Calculated properties

orthorhombic GaO$_8$ScTa$_2$ (Imm2, No. 44) by DFT (PBE) -> calculated density 7.139 g/cc, mean nearest-neighbour distance 1.987 Å, lattice parameter a 6.686 Å, b 6.753 Å, lattice parameter c 6.229 Å, average of the 6 shortest interatomic distances from the Ga site 2.039 Å
tetragonal Al$_2$HfO$_6$Sr (P4/mmm, No. 123) by DFT (PBEsol) -> hole effective mass m$_h$* harmonically averaged over directions 0.814 m_0